Formula, Symmetry, Functional, Plasma frequency [eV], Root mean square (RMS) electron velocity on the Fermi surface [×10⁵ m/s], Bulk resistivity × electron mean free path [×10⁻¹⁶ Ω m²], Minimum plasma frequency [eV], ħω_p (max) [eV], ρλ along the most favorable axis [×10⁻¹⁶ Ω m²]
CuNi8Pd6, "P-1, No. 2", r2SCAN, 5.05, 3.84, 10.7, 4.63, 5.60, 8.24
C2NbV3, "Imma, No. 74", r2SCAN, 3.77, 3.17, 11.5, 3.63, 3.87, 11.0